Computed values

With PBEsol on rescaled r²SCAN geometries, we obtain for a suspended 0.76 nm diameter [110]-oriented nanowire of PtAl2 in Fm-3m (periodic Al7Pt4 cell of 11 atoms, current parallel to the wire, at 300 K) (remark: not checked against measurements; very sensitive to the Fermi level; run without spin, though it may be magnetic) a ballistic conductance at E − EF = -0.2 eV of 1.94 G₀, a ballistic conductance at E − EF = -0.1 eV of 1.57 G₀, a ballistic conductance at E − EF = +0.1 eV of 4.24 G₀ and a ballistic conductance at E − EF = +0.2 eV of 3.49 G₀.
Calculations on a free-standing 1.52 nm diameter [100] nanowire of OsSi in Pm-3m (42 atoms per repeat, as Os21Si21, 300 K, current along the wire) with PBEsol on rescaled r²SCAN geometries (remark: not checked against measurements) yield a ballistic conductance at E − EF = -0.2 eV of 16.3 G₀, a ballistic conductance at E − EF = -0.1 eV of 15.2 G₀, a ballistic conductance at E − EF = +0.1 eV of 13.0 G₀ and a ballistic conductance at E − EF = +0.2 eV of 13.6 G₀.
With r2SCAN, we obtain for a suspended 1.26 nm diameter [111]-oriented nanowire of ScAl in Pm-3m (periodic Al19Sc19 cell of 38 atoms, current parallel to the wire, at 300 K) (remark: not checked against measurements; partly reconstructed from the ideal cut; magnetic here, unlike the bulk, perhaps spuriously; functionals differ widely on its moments) a Sharvin conductance of 4.14 G₀, a G_ballistic/A of 0.257 ×10¹⁵ S/m², a ballistic G/A as a fraction of the bulk value of 0.675, a (σ/τ)/(σ/τ)_bulk at equal constant τ of 0.275 and a relative contribution of the majority spin channel to the total ballistic conductance of 60 %.
With RPBE on rescaled r²SCAN geometries, we obtain for a free-standing 1.71 nm diameter [100] nanowire of NbP in I41md (48 atoms per repeat, as Nb24P24, 300 K, current along the wire) (remark: not checked against measurements) a Sharvin conductance of 6.19 G₀, a G_ballistic/A of 0.206 ×10¹⁵ S/m², a ballistic G/A as a fraction of the bulk value of 3.32, a (σ/τ)/(σ/τ)_bulk at equal constant τ of 1.04 and a relative contribution of the majority spin channel to the total ballistic conductance of 59 %.
With r2SCAN, we obtain for a suspended 0.98 nm diameter [2-1-10]-oriented nanowire of Pd2Al3 in P-3m1 (periodic Al12Pd8 cell of 20 atoms, current parallel to the wire, at 300 K) (remark: not checked against measurements) a ballistic conductance at E − EF = -0.2 eV of 8.44 G₀, a ballistic conductance at E − EF = -0.1 eV of 8.22 G₀, a ballistic conductance at E − EF = +0.1 eV of 8.37 G₀ and a ballistic conductance at E − EF = +0.2 eV of 7.84 G₀.
Calculations on a free-standing 0.93 nm diameter [100] nanowire of Mo2N in I41/amd (24 atoms per repeat, as Mo16N8, 300 K, current along the wire) with PBEsol on rescaled r²SCAN geometries (remark: not checked against measurements) yield a Sharvin conductance of 5.40 G₀, a G_ballistic/A of 0.628 ×10¹⁵ S/m², a ballistic G/A as a fraction of the bulk value of 0.658 and a (σ/τ)/(σ/τ)_bulk at equal constant τ of 0.514.
With r2SCAN, we obtain for a suspended 0.74 nm diameter [100]-oriented nanowire of TaN in Fm-3m (periodic Ta9N9 cell of 18 atoms, current parallel to the wire, at 300 K) (remark: not checked against measurements) a Sharvin conductance of 5.99 G₀, a G_ballistic/A of 1.07 ×10¹⁵ S/m², a ballistic G/A as a fraction of the bulk value of 0.718 and a (σ/τ)/(σ/τ)_bulk at equal constant τ of 0.587.